First-principles data

| compound | system | theory | remark | result |
|---|---|---|---|---|
| oxygen vacancy with 2 incorporated hydrogen atoms near the interface of amorphous La$_{2}$O$_{3}$ on amorphous HfO$_{2}$ | 0.5 Å into the amorphous HfO2 from interface 1 | HISS | one site in one model; includes a wider rearrangement of the stack; the same calculation in HSE06 missed its lab check | transition level above valence band of amorphous La2O3 (+2/0) 3.58 eV |
| V_O defect in the interface region of a-La$_{2}$O$_{3}$ on a-SiO$_{2}$ | 4.9 Å into the amorphous La2O3 from interface 1, at a site bonded to 4 La | TASK | one site in one model; includes a wider rearrangement of the stack; not converged with the cell's size; the same calculation in HSE06 missed its lab check | transition level above valence band of amorphous La2O3 (+1/0) 3.63 eV |